| crystal | symmetry | case | functional | remark | substitutional energy [eV] |
|---|---|---|---|---|---|
| Ca2Cu6P5 | Fmmm, No. 69 | substitutional cadmium on the calcium site (CdCa), 1 in every 4 substituted | r2SCAN meta-GGA | - | 3.52 |
| θ-Al2O3 | C2/m, No. 12 | substitutional chlorine on the oxygen site (ClO) (site 2 of 3), 1 in every 18 substituted | DFT (PBEsol) | doubtful | 7.44 |
| S3SeTaW | P3m1, No. 156 | substitutional antimony on the tantalum site (SbTa), 1 in every 4 substituted | rVV10 | doubtful: it includes the strain energy of another functional's geometry | 4.30 |
| LiC | Immm | Mg substituting for Li, under -1% of biaxial strain in the (001) plane, 1 in 32 | DFT (PBE) | - | 1.20 |
| WMoS3Se | Cm | Re substituting for Mo (next to 5 S and 1 Se), 1 in 4 | PET-OMat-S (machine-learned potential) | doubtful: it includes the strain energy of another functional's geometry | 1.43 |
| Al2S3 | Cc, No. 9 | substitutional nitrogen on the sulfur site (NS) (site 3 of 3), 1 in every 18 substituted | PET-OMat-S (machine-learned potential) | - | 2.30 |
| Pd | - | substitutional gold dopant (AuPd), 1 in every 27 substituted | DFT (PBE) | doubtful: it includes the strain energy of another functional's geometry | -0.14 |
| A-type La2O3 | - | substitutional yttrium on the lanthanum site (YLa), 1 in every 12 substituted | r2SCAN meta-GGA | - | -0.10 |
| Ge2N8Si2SnZr | Pm, No. 6 | substitutional aluminum on the germanium site (AlGe) (site 1 of 2), 1 in every 6 substituted | r2SCAN+D3(BJ) | doubtful: it includes the strain energy of another functional's geometry | -1.27 |
| NbSSe | P-3m1, No. 164 | substitutional chlorine on the selenium site (ClSe), 1 in every 8 substituted | PBE+D3(BJ) | - | -1.05 |
| AlAs | - | substitutional magnesium on the aluminum site (MgAl), 1 in every 16 substituted | DFT (PBEsol) | doubtful: it includes the strain energy of another functional's geometry | 0.89 |
| CsNiCl3-type Br3CdCs | - | substitutional aluminum on the cadmium site (AlCd), 1 in every 6 substituted | PET-OMat-S (machine-learned potential) | - | -0.11 |
| InGaAl2N4 | Pm | Si substituting for Ga, 1 in 4 | DFT (PBEsol) | - | -0.41 |
| AsGaInSb | R3m, No. 160 | substitutional tin on the antimony site (SnSb), 1 in every 7 substituted | DFT (PBE) | - | 0.66 |
| Ti5C2N3 | C2/m | Pb substituting for Ti (next to 4 C and 2 N), 1 in 15 | DFT (PBE) | - | 9.27 |
| SnGe2SiO8 | Imm2 | Al substituting for Ge (site 1 of 2), 1 in 6 | PET-OMat-S (machine-learned potential) | - | -2.27 |
| C5Ti8 | R-3m, No. 166 | substitutional nitrogen on the carbon site (NC) (site 2 of 3), 1 in every 10 substituted | DFT (PBEsol) | doubtful: it includes the strain energy of another functional's geometry | -2.69 |
| CNNb2 | Pm, No. 6 | substitutional tantalum on the niobium site (TaNb) (site 5 of 8), 1 in every 16 substituted | r2SCAN meta-GGA | doubtful: the cells may differ in a second way, such as a distortion that only some of them made, so their differences needn't come from the stated change | -0.06 |
| SSeTa | - | substitutional chlorine on the sulfur site (ClS) in a sheet, 1 in every 12 substituted | PET-OMAD-S (machine-learned potential) | - | -0.36 |
| Al6MoNb | P4/mmm, No. 123 | substitutional silicon on the aluminum site (SiAl) (next to 8 Al and 4 Mo), 1 in every 24 substituted | PW91 | doubtful: it includes the strain energy of another functional's geometry | 0.43 |
| CoGa5Y | P4/mmm, No. 123 | substitutional iron on the cobalt site (FeCo), 1 in every 4 substituted | r2SCAN+rVV10 | - | 0.71 |
| ZrCl3 | P63/mcm | Sn substituting for Zr, 1 in 6 | DFT-LDA | doubtful: it includes the strain energy of another functional's geometry | 2.43 |
| La3Si2 | P4/mbm | Lu substituting for La (4-fold site), 1 in 18 | PET-OMAD-S (machine-learned potential) | - | -0.12 |
| Li2GaAlO4 | C2/m | Zn substituting for Ga, 1 in 4 | DFT (PBE) | doubtful: it includes the strain energy of another functional's geometry | 2.84 |
| S3Sn2Te | P3m1, No. 156 | substitutional arsenic on the sulfur site (AsS) (site 2 of 3), 1 in every 12 substituted | r2SCAN+D3(BJ) | - | 1.58 |
| SnWS3Se | P3m1 | P substituting for Se, 1 in 4 | PBE+D3(BJ) | - | 1.10 |
| Cu8SbAs3 | Amm2 | P substituting for As (site 1 of 2), 1 in 6 | r2SCAN meta-GGA | doubtful: it includes the strain energy of another functional's geometry | 0.04 |
| Al2C2Ta3Ti | P3m1, No. 156 | substitutional boron on the carbon site (BC) (next to 6 Ta), 1 in every 8 substituted | r2SCAN meta-GGA | - | 0.30 |
| Cd6SSe5 | R3 | Cu substituting for Cd (site 1 of 4), 1 in 12 | MACE-MPA-0 (machine-learned potential) | - | 1.09 |
| β-N4Si3 | - | substitutional oxygen on the nitrogen site (ON) (site 2 of 2), 1 in every 24 substituted | DFT (PBEsol) | doubtful: it includes the strain energy of another functional's geometry | 1.21 |
| Zn2SiO4 | I-42d | Ga substituting for Si, 1 in 4 | DFT-LDA | doubtful: it includes the strain energy of another functional's geometry | 5.41 |
| C2N2TiW3 | P3m1, No. 156 | substitutional silicon on the carbon site (SiC) (next to 6 W), 1 in every 8 substituted | DFT (PBE) | doubtful: it includes the strain energy of another functional's geometry | 3.51 |